Calculated properties

Mg2AgAu4 (I4/mmm) by PET-OMat-S (machine-learned potential) → bulk modulus 90 GPa
Ca2BiI (R-3m) by HSE06 (remark: doubtful: it includes the strain energy of another functional's geometry) → formation energy -1.31 eV/atom
Cd2C3 (C2/m) by HSE06 → formation energy 0.85 eV/atom
MoNb2AlC2 (P3m1) by PET-OMat-S (machine-learned potential) → shear modulus (Hill average) 113.3 GPa, Young's modulus (Hill average) 284.7 GPa, elastic constant C11 336.2 GPa, elastic constant C12 105.6 GPa, elastic constant C13 140.5 GPa, elastic constant C33 308.7 GPa
Sc2TiGa (P4/mmm) by HSE06 → calculated band gap 0.00 eV
Pt2AgZn (Pmmm) by PET-OMAD-S (machine-learned potential) → formation energy -0.23 eV/atom
Sc5N4 (R-3m) by r2SCAN+D3(BJ)-ATM → density of states within about 0.2 eV of the Fermi level 0.324 states/eV per atom
Mn2N (P63/mmc), +2.4% equibiaxial strain in (0001) by vdW-DF-cx → density of states within about 0.2 eV of the Fermi level 0.809 states/eV per atom, energy relative to the unstrained cell 18.97 meV/atom, mean in-plane stress, positive in tension 14.43 GPa
Mg2GeSe4 (Fd-3m), at 1.5 GPa by BLYP → volume 24.3 Å³/atom
La2NCl (R-3m) by PBEsol → density of states within about 0.2 eV of the Fermi level 0.320 states/eV per atom, mean Fermi velocity 4.033 10⁵ m/s, shear modulus (Hill average) 41.40 GPa, Young's modulus (Hill average) 106.0 GPa, elastic constant C11 137.4 GPa, elastic constant C12 45.70 GPa
MgZrMn4 (F-43m) by MACE-MPA-0 (machine-learned potential) → volume 14.2 Å³/atom
ZrNiCuAl (F-43m) by PBEsol+DMFT → largest lasting moment of a d shell in the paramagnet 0.069 μB, largest instantaneous moment of a d shell 1.013 μB, mass enhancement of the quasiparticles 1.134
Ba2ZnGe (Amm2), on the lattice of Ba2SnGe by v2-sregTM → density of states within about 0.2 eV of the Fermi level 0.906 states/eV per atom, mean Fermi velocity 1.933 10⁵ m/s
InGa5AlP7 (R3m) by r2SCAN+D3(BJ) (remark: doubtful: it includes the strain energy of another functional's geometry) → formation energy -0.51 eV/atom
NbPd (P4/mmm) by r2SCAN → lattice constant a 2.799 Å, lattice constant c 4.109 Å, density 10.28 g/cm³, mean distance to the nearest neighbour 2.799 Å, mean distance from Nb to its 12 nearest neighbours 2.835 Å
Mn5FeAl3 (Fmm2) by PBEsol → density of states within about 0.4 eV of the Fermi level 0.815 states/eV per atom, shear modulus (Hill average) 138.1 GPa, Young's modulus (Hill average) 344.0 GPa, highest zone-centre vibration of the computed cell 391.5 cm⁻¹, energy of mixing from Mn2Al and Fe2Al in the I4/mmm structure 4.826 meV/atom, Poisson's ratio (Hill average) 0.245
Ca2HgNSb (P4/mmm) by HSE06 → volume 21.8 Å³/atom
SbInS3 (R3c) by r2SCAN (remark: without LO-TO splitting) → highest zone-center phonon 330 cm-1
Li3Au3H4F2 (Cm) by r2SCAN → electron effective mass 0.23 m_e
TiIr7 (Fm-3m), -2% biaxial strain in the (001) plane by GFN1-xTB (tight binding) → lowest optical phonon at the zone centre (negative if imaginary) 83.33 cm⁻¹
ordered Sr0.25Ca0.75O (Pm-3m), +2% equibiaxial strain in (001) by PBEsol → energy relative to the unstrained cell 7.629 meV/atom, mean in-plane stress, positive in tension 4.226 GPa
In2AlGaSe4 (I-42m) by HISS → calculated band gap 0.34 eV
CaPtAl2 (R3m) by r2SCAN → resistivity times mean free path, ρλ (in the basal plane) 13.15 10⁻¹⁶ Ω m², resistivity times mean free path, ρλ (along c) 15.12 10⁻¹⁶ Ω m²
MgTiPdIn (F-43m), using the MgScPdIn cell parameters by r2SCAN → density of states within about 0.2 eV of the Fermi level 0.549 states/eV per atom, mean Fermi velocity 3.867 10⁵ m/s, Drude plasma energy (mean over directions) 3.869 eV, resistivity times mean free path, ρλ (mean over directions) 14.89 10⁻¹⁶ Ω m²
ordered Hf0.5Zr1.5P (I4mm) by sX-LDA → density of states within about 0.2 eV of the Fermi level 0.476 states/eV per atom
NiSe (Fm-3m) by SCAN+rVV10 → formation energy -0.17 eV/atom [experimental value: NiSe (phase not stated): formation enthalpy -74.9 kJ/mol (298 K)]
Ba6SrCa2Zn3 (Cmm2) by HSE06 → density of states within about 0.4 eV of the Fermi level 1.001 states/eV per atom
ScAl2N3 (Imm2) by SCAN → calculated smallest direct gap 2.983 eV
TiAu2Sn (P4/mmm) by PET-OMAD-S (machine-learned potential) (remark: without LO-TO splitting) → highest zone-center phonon 210 cm-1
MgFe2O3 (Immm) by PBEsol → magnetic moment 1.33 μB/atom
ZrMgSi (P-6m2) by HISS → density of states within about 0.2 eV of the Fermi level 0.182 states/eV per atom, mean Fermi velocity 5.398 10⁵ m/s, shear modulus (Hill average) 56.94 GPa, Young's modulus (Hill average) 144.4 GPa, elastic constant C11 195.1 GPa, elastic constant C12 90.83 GPa
Co4Al5Si3 (P-43m) by HSE06 → formation energy -0.20 eV/atom